SiH<sub>2</sub>CH<sub>3</sub> on the silicon-terminated (021) surface of C49-phase TiSi<sub>2</sub> (lattice parameters a < c < b); rev-vdW-DF2 (remark: this method missed its lab check); formation energy relative to CH<sub>4</sub>(g), SiH<sub>4</sub>(g) and H<sub>2</sub>(g) -0.82 eV
fcc Cu(111) under a thin melt-quenched AlN layer, layer of 43 atoms per nm², mean of 2 samples, 89 Å² surface cell; PBEsol + Boltzmann transport (remark: the same calculation in r2SCAN missed its lab check; a learned potential made the layer; a lower electronic state was found but not used); diffuse scattering fraction 1 - p (0 for specular scattering) 0.599; resistivity increase due to surface scattering times film thickness, per surface, for thick films 6.92 μΩ cm nm
a-In-Zn-O (cation ratio In:Zn = 1:1), Zn atom (bonded to 4 O; 3.67 Å from the defect) at an O vacancy (charge 0; the missing O was bonded to 1 In and 3 Zn; nearest metals In at 1.5 Å, Zn at 1.7 Å, Zn at 2.4 Å, Zn at 2.4 Å and In at 3.4 Å); LAK on r2SCAN geometries (remark: such values missed their lab check; a learned potential made the glass); zinc-67 quadrupolar coupling C_Q -15.4 MHz
C-doped Σ5 (310)[001] symmetric tilt grain boundary of bcc Nb, area per solute atom of 0.86 nm²; r²SCAN (remark: only its sign was checked against measurements; the two sides sheared, so it depends on the coverage); Rice-Wang ΔW<sub>sep</sub> per solute, most favorable free-surface site on either side of the fracture (< 0 embrittling) 0.82 eV; ΔW<sub>sep</sub> per unit area with the solute on its preferred fracture surface, at the most stable site 0.15 J/m²
amorphous Al<sub>2</sub>O<sub>3</sub>/amorphous In<sub>3</sub>GaZn<sub>2</sub>O<sub>8</sub> heterostructure, model's 2 O atoms bonded to three Al and one Zn in the amorphous Al2O3 in a stack; PBEsol on HSE06 geometries (remark: atoms' shifts narrowly missed their lab check; one small model of the interface; includes this model's interface dipole); mean initial-state O 1s binding energy shift relative to the average in the amorphous In<sub>3</sub>GaZn<sub>2</sub>O<sub>8</sub> interior -0.34 eV; minimum O 1s binding-energy shift in the initial-state approximation, referenced to the mean line inside the amorphous In<sub>3</sub>GaZn<sub>2</sub>O<sub>8</sub> layer -0.34 eV; O 1s ΔBE_max (initial state, vs. a-In<sub>3</sub>GaZn<sub>2</sub>O<sub>8</sub> interior mean) -0.33 eV
clean (111) surface of copper, reaction HfCp(NMe2)3 → C11H22HfN3* + H* (by C-H scission; HfCp(NMe2)3 = (cyclopentadienyl)tris(dimethylamido)hafnium) at a full inhibitor layer of acetic acid (bound by AcOH → C2H3O2* + ½ H2; 6.7 per nm²), lateral cell area: 1.48 nm²; r2SCAN+rVV10 (remark: the inhibitors move aside, over an unknown barrier); QTAIM charge of the reacting Cu atom at the transition state 0.20 e; QTAIM charge of the reacting C atom at the transition state 0.58 e; QTAIM charge of the reacting H atom at the transition state -0.19 e
a-InGaZnO (In:Ga:Zn = 1:2:1), Ga atom (with a share of the trapped electrons; neighbours O at 1.85, 1.88 and 1.95 Å; nearest metal In at 2.53 Å; 1.6 Å from the defect) at an O vacancy holding one H (charge -1; as H on metal; the missing O was bonded to 1 In, 2 Ga and 1 Zn; nearest metals Ga at 1.6 Å, In at 1.8 Å, Ga at 2.1 Å, Zn at 2.6 Å and Zn at 3.6 Å); r2SCAN ΔSCF (remark: not checked against measurements; a learned potential made the glass; metals trap two of the electrons, and in HSE06 such forms are almost never as stable as charge +1; without the cell's charged background, about 0.2 eV higher per unit of positive charge); Ga 2p core-level binding energy shift relative to the Ga average in the defect-free film -0.93 eV
fluorosilicate glass (SiOF) with 7 atomic percent fluorine (model composition Si<sub>36</sub>F<sub>8</sub>O<sub>68</sub>), one NH3 molecule, bottleneck in one glass cell, ring composition 10 Si + 10 O, center-to-nearest-atom distance 1.72 Å in the unperturbed host, shortest contact r(N···Si) = 2.00 Å; r2SCAN+rVV10 (remark: not checked against measurements; the glass is a bond-switching model); permeation barrier (highest point on the lowest-barrier path through the glass, relative to the free gas) 0.22 eV; bottleneck energy of the easiest diffusion path through the glass, relative to the most stable site 0.69 eV; ΔE<sub>ZPE</sub> for the barrier to permeation 0.15 eV
the gas-phase reaction YCp2(NH2) → YCp2 + NH2; PBE0-D3(BJ); d<sub>reactant</sub>(Y-N), leaving ligand 2.149 Å; Wiberg-Mayer bond order to the leaving group (total) 1.00; relaxed force constant of the cleaved bond, before cleavage 231 N/m; QTAIM charge of the leaving ligand in the reactant -0.69 e; non-ZPE-corrected dissociation energy to fragments in their unrelaxed geometries 420 kJ mol⁻¹
(2×1)-reconstructed silicon (100) surface with one hydrogen atom bonded to each dimer atom, one impact of a neutral 25 eV Ar atom, incident along the normal, aimed at a point 0.1 Å from the middle of the widest gap between the top atoms, on a line that passes 1.91 Å from Si 1.2 Å below the top and 0.15 Å from Si 2.5 Å below the top, slab at 0 K, depths below the host's highest atom, negative above it; r2SCAN molecular dynamics (remark: one trajectory, not a mean); projectile d<sub>NN</sub> (t = 39.9 fs) 1.60 Å; projectile d<sub>NN</sub> (t = 41.8 fs) 1.62 Å; projectile d<sub>NN</sub> (t = 166.4 fs) 3.23 Å; projectile d<sub>NN</sub> (t = 291.8 fs) 2.51 Å; projectile d<sub>NN</sub> (t = 417.2 fs) 2.76 Å; projectile d<sub>NN</sub> (t = 542.6 fs) 2.71 Å
Mo (molybdenum) (space group No. 229), freestanding (110) thin film (t = 2.9 nm), slab of 13 atomic layers, ordered H adlayer (7.1 atoms/nm²) on the top surface, 300 K, transport along [001]; RPBE on rescaled r2SCAN geometries (remark: not checked against measurements); ballistic conductance per unit width 41.9 G₀/nm; ballistic Landauer conductance per cross-sectional area G/A 1.11 ×10¹⁵ S/m²; ballistic G/A as a fraction of the bulk value 0.893; σ/σ<sub>bulk</sub> (same constant τ) 0.743; ballistic conductance relative to the clean film along the same crystal direction 0.873
amorphous InGaZnO4 of low density (4.75 g/cm³), In atom (bonded to 5 O; 3.67 Å from the defect) at an O vacancy holding one H (charge +1; as H on metal; the missing O was bonded to 2 Ga and 1 Zn; nearest metals Zn at 2.0 Å, Ga at 2.5 Å, Ga at 3.3 Å, In at 3.6 Å and In at 3.7 Å); LAK on r2SCAN geometries (remark: such values missed their lab check, which had only other elements; a learned potential made the glass; includes a lasting rearrangement of the glass); ¹¹⁵In C_Q 304 MHz
reaction Ta(Cp)* + H* → Ta* + CpH* on Al-terminated Al3Ta(110); optB88-vdW//rev-vdW-DF2 (remark: this method puts whole depositions too far uphill); ΔE of reaction with adsorbates at infinite separation 2.14 eV
*CH<sub>2</sub>CNHCH<sub>2</sub> → *CH<sub>2</sub>CNHCH + *H over Ru(0001); rev-vdW-DF2 (remark: not checked against measurements); ΔE of reaction with adsorbates at infinite separation -0.12 eV
CuAl<sub>2</sub> (copper dialuminide) (space group No. 140), interstitial-interstitial H–O complex, theta-phase crystal structure, 96 atomic sites per supercell; RPBE on rescaled r2SCAN geometries (remark: not checked against measurements); binding energy E<sub>b</sub> in the most energetically favorable arrangement identified (positive values indicate attraction) 0.051 eV
amorphous SiO<sub>2</sub> containing one OH for every six silicon atoms (simulated as Si<sub>36</sub>O<sub>75</sub>H<sub>6</sub>), one Kr atom, passing through a ring of 7 Si and 7 O at one periodic cell's bottleneck, centred 2.16 Å from the nearest atom of the undisturbed structure, closest contact 2.75 Å between Kr of the gas and O of the glass; r2SCAN+rVV10 (remark: not checked against measurements; the glass is a bond-switching model); permeation barrier (highest point on the lowest-barrier path through the glass, relative to the free gas) 1.34 eV; bottleneck energy of the easiest diffusion path through the glass, relative to the most stable site 1.67 eV; ΔE<sub>ZPE</sub> for the barrier to permeation 0.02 eV
clean (0001) surface of cobalt, reaction HfCp(NMe2)3 → Hf(NMe2)3* + C5H5* (HfCp(NMe2)3 = (cyclopentadienyl)tris(dimethylamido)hafnium), 10 Pa gas pressure, 0.84 nm² cell; transition-state theory on r2SCAN+rVV10 (remark: this method missed its lab check on sticking probabilities; crowded by its periodic images; from a constrained structure, not a true saddle; with estimated vibrations); log₁₀ of the net reaction rate per surface site (s⁻¹) at 150 °C, side reactions ignored 4.1; log₁₀ of the net reaction rate per surface site (s⁻¹) at 250 °C, side reactions ignored 4.1; log₁₀ of the net reaction rate per surface site (s⁻¹) at 350 °C, side reactions ignored 4.0; log₁₀ of the net reaction rate per surface site (s⁻¹) at 450 °C, side reactions ignored 3.6
gaseous CN, name: cyano radical; PBE0-D3(BJ)//ωB97X-D3(BJ) (remark: not checked against measurements); IP_vert 14.12 eV; E(neutral) − E(anion) with both at the neutral equilibrium geometry 3.89 eV; vertical detachment energy of the anion 3.90 eV
3C-silicon carbide, Ga<sub>Si</sub> center, q = -1, no scattering by free electrons or holes; HSE06 (partly with r2SCAN force constants) + T-matrix and Boltzmann transport (remark: the same calculation in r2SCAN missed its lab check on dopants that give free carriers; the defect's scattering is probably a little low; may not be converged in the phonon mesh); defect concentration at which κ<sub>latt</sub>(300 K) is 10% below its defect-free value 3.7e+18 cm^-3; defect concentration at which κ<sub>latt</sub>(300 K) is 50% below its defect-free value 8.9e+19 cm^-3
pristine (110) facet of W, ordered monolayer of the phosphonic acid C4H11O3P (R-PO(OH)2 → RPO3H* + ½ H2, R = butyl), areal density 4.72 nm⁻², 1-molecule supercell; optB88-vdW on rev-vdW-DF2 geometries (remark: this kind of calculation missed its lab check; such changes were mostly too negative; noisy by about 0.05 eV); Φ<sub>coated</sub> − Φ<sub>uncoated</sub> -3.13 eV
bare GaAs(110), Mo atom (bonded to 2 O and 2 Cl, and to As of the surface) of intact adsorbed MoO2Cl2, coverage 0.74 per nm²; r2SCAN+rVV10; Mo-O bond distance 1.73 Å; Mo-Cl bond length (min) 2.28 Å; d<sub>max</sub>(Mo–Cl) 2.35 Å; interatomic distance of the Mo-As bond (adsorbate to substrate) 2.74 Å; perpendicular height above the outermost heavy atom of the adsorbate-free substrate 1.6 Å
ordered Ge<sub>0.25</sub>Si<sub>0.75</sub> (space group No. 115), B<sub>i</sub> center, ordered phase of the alloy; DD-RSH-CAM (remark: this charge state isn't settled); nearest-neighbour distance d<sub>NN</sub> of B (neighbour: Si), charge -1 1.98 Å
h-boron nitride, vanadium substituting for B; r2SCAN+rVV10; QTAIM charge of the V atom with the defect in the +2 charge state 2.00 e; QTAIM charge of the V atom with the defect in the +1 charge state 1.86 e; QTAIM charge of the V atom with the defect in the 0 charge state 1.66 e; QTAIM charge of the V atom with the defect in the -1 charge state 1.46 e
single Cl-for-S substitution in a freestanding 2H-MoS<sub>2</sub> monolayer strained in plane to ε<sub>xx</sub> = ε<sub>yy</sub> = +4%; r2SCAN+rVV10; stable charge state at midgap Fermi level 1 e
P21/c ZrO<sub>2</sub> with 18.8% of the cations replaced by Y, charge-balanced by O vacancies at 4.69% site concentration, unstressed, disorder represented by a single Zr<sub>26</sub>Y<sub>6</sub>O<sub>61</sub> quasirandom cell; r2SCAN+rVV10; mean BEC of Y 3.92 e; mean BEC of Zr 5.18 e; mean BEC of O -2.59 e
(100)-oriented β-ZrF<sub>4</sub> surface, ligand transfer F* + Si(CH3)3(NMe2) → NMe2* + SiF(CH3)3, which hands NMe2 to a top Zr atom (originally bonded to 6 F), lateral cell area of 1.54 nm²; r2SCAN+rVV10; length of the newly formed N-Zr bond in the product 1.99 Å
reaction in water of the HF<sub>2</sub>⁻ anion with the silicon nitride model compound Si(OH)<sub>3</sub>-NHSiH<sub>3</sub> to break the Si–N bond, 1 M etchant, 3 more waters treated explicitly, associative channel; ωB97M-V/C-PCM//B3LYP-D4 (remark: this method missed its lab check); ΔG<sub>RC</sub> relative to isolated reactants (T = 25 °C) 7.4 kJ mol⁻¹; ΔG<sub>TS1</sub> referenced to the separate reactants (Si–F bond making and H transfer, T = 25 °C) 48.6 kJ mol⁻¹; ΔG for forming the first intermediate, an adduct, from the separate reactants at 25 °C 28.3 kJ mol⁻¹; relative Gibbs energy of TS2 (2 H transfers, 25 °C, separated reactants = 0) 62.3 kJ mol⁻¹; ΔG(IM2) relative to isolated reactants (adduct, T = 25 °C) 5.5 kJ mol⁻¹; free energy at 25 °C of the third activated complex (cleavage of the Si-N bond) with the separated reactants taken as zero 9.4 kJ mol⁻¹
perovskite BaTiO3 with 7 Ca for Ba in 8 formula units, one quasi-random cell, stress-free, space group Pm, pseudocubic axes a ≤ b ≤ c; r2SCAN+rVV10 (remark: not checked against measurements; the cell is polar, so this may be a frozen ferroelectric's response; includes local shifts around the defects); ionic polarization calculated from formal charges 30.2 μC/cm²
the gas-phase reaction Al(N(CH3)2)Br2 → Al(N(CH3)2)Br + Br; RPBE//PBE0-D3(BJ) (remark: not checked against measurements); reaction enthalpy at 298 K 378.2 kJ mol⁻¹
interstitial H in amorphous In-Ga-Zn oxide (In:Ga:Zn = 2:1:3), 162-atom sample no. 7; HSE06 + transition-state theory with r2SCAN prefactors (remark: a learned potential made the glass; the activation energy is too high, to judge by measurements); log10 D (cm²/s) at 100 °C, q = +1 -18.1; log10 D (cm²/s) at 200 °C, q = +1 -14.6; log10 D (cm²/s) at 300 °C, q = +1 -12.3; log10 D (cm²/s) at 400 °C, q = +1 -10.7
amorphous SiO2 with 4.1 OH per nm², reaction OH* + Hhfac → hfac* + H2O (Hhfac = hexafluoroacetylacetone (enol)), 1.45 nm² cell, gas at 10 Pa; transition-state theory on optB88-vdW//r2SCAN+rVV10 (remark: r2SCAN+rVV10 missed its lab check on sticking probabilities; one patch of a glass that a learned potential made; the slab has a lower form); log₁₀ of the net reaction rate per surface site (s⁻¹) at 150 °C, side reactions ignored -5.1; log₁₀ of the net reaction rate per surface site (s⁻¹) at 250 °C, side reactions ignored -4.8; log₁₀ of the net reaction rate per surface site (s⁻¹) at 350 °C, side reactions ignored -4.6; log₁₀ of the net reaction rate per surface site (s⁻¹) at 450 °C, side reactions ignored -4.5
gaseous Ga(AsH3), name: (arsine)gallium; r2SCAN-D4//ωB97X-D3(BJ) (remark: not checked against measurements); IP_vert 5.67 eV; adiabatic ionization energy (AIE) 5.59 eV; E(neutral) − E(anion) with both at the neutral equilibrium geometry 0.42 eV; adiabatic electron affinity EA_ad 0.60 eV; vertical detachment energy of the anion 0.61 eV